Computed values

kinetic Monte Carlo on the mean of r2SCAN and BEEF-vdW run on chemisorbed O on 1 ML Pt/Ru(0001) after dosing 1 L of O2 at 350 K finished: atomic oxygen coverage Θ = 0.00 ML
r2SCAN (relaxing) run on Σ5 (100) twist grain boundary in Cu with C at interstitial site 1 and substitutional S at the tight site finished: E_seg per defect = -0.678 eV, interfacial energy of the grain boundary = 0.183 J/m2, excess free volume = 0.864 Å, grain boundary specific resistivity = 0.9669 fΩ m²